DFT results

HSE gives ZnAl2Te4 (space group P-42c, no. 112) a HSE06 birefringence at 193 nm of 0.029 and a n(193 nm, HSE06) of 1.81.